DFT results

MgAuGa (P-62m), (20-21) surface / r2SCAN+rVV10 / E_surf: 1.16 J m-2
monoclinic AsCd2P3Si2 (C2), (11-1) surface plane / r2SCAN+rVV10 / E_surf: 0.90 J m-2
orthorhombic Bi16Mg7O48Pb (Fmmm), (010) surface plane / r²SCAN / E_surf: 0.94 J m-2
orthorhombic Ge4Nb5 (Pnma), (101) surface plane / r²SCAN / E_surf: 1.52 J m-2
Sr3Au2Zn3 (Cmcm), (010) surface / r²SCAN / E_surf: 0.56 J m-2
SrGeTeO6 (P312), (2-1-12) surface / r2SCAN+rVV10 / E_surf: 1.18 J m-2
rhombohedral BaGe2Li2Mg2 (R-3m), (01-12) surface plane / r2SCAN+rVV10 / E_surf: 0.80 J m-2
orthorhombic Ga3Mn2 (Cmmm), (150) surface plane / r²SCAN / E_surf: 0.99 J m-2
monoclinic Ga2MgSe2Te2 (C2), (110) surface plane / r2SCAN+rVV10 / E_surf: 0.55 J m-2
tetragonal TlInSe2 (I4/mcm), (110) surface / r²SCAN / E_surf: 0.16 J m-2
TiGaAl2 (I4/mmm), (001) surface / r²SCAN / E_surf: 1.76 J m-2
orthorhombic O4Ti2V (Fdd2), (011) surface plane / r2SCAN+U / E_surf: 1.54 J m-2
β-P4S5, (10-1) surface plane / r2SCAN+rVV10 / E_surf: 0.17 J m-2
monoclinic Au6CdMg3 (P21/m), (103) surface plane / r²SCAN / E_surf: 0.88 J m-2
Er4Sb3Se (I4/mmm), (001) surface / r2SCAN+rVV10 / E_surf: 0.77 J m-2
monoclinic Ag2CdSSiTe3 (Cm), (010) surface plane / r²SCAN / E_surf: 0.36 J m-2